Computed values

| Compound | Space group | System | Theory | WF [eV] |
|---|---|---|---|---|
| BaMg4Ga | Pmma | (102) surface | r2SCAN | 3.01 |
| HfLu<sub>3</sub>N<sub>4</sub> | R-3m, #166 | (01-18) surface plane | r2SCAN | 1.92 |
| IrAgTe<sub>4</sub> | P2/m, #10 | (100) surface plane | r²SCAN+rVV10 | 5.23 |
| Ga<sub>6</sub>PtK | P4/nmm, #129 | (102) surface plane | r2SCAN | 3.41 |